rhombohedral YOF (R3̄m), tungsten at an interstitial site by G0W0@r2SCAN + r2SCAN relaxation energies (remark: a lower state may be missing; spin-orbit coupling matters here, and is left out; less sure for a partly filled d or f shell; the host's gap may be too narrow; not converged with the cell's size; not checked against measurements) → transition level above valence band (+2/+1) 4.83 eV, transition level above valence band (+1/0) 5.93 eV